DFT results

DFT (PBEsol) predicts that NiCO3 (space group R-3c) (remark: doubtful) has a m_e* of 5.31 m_e.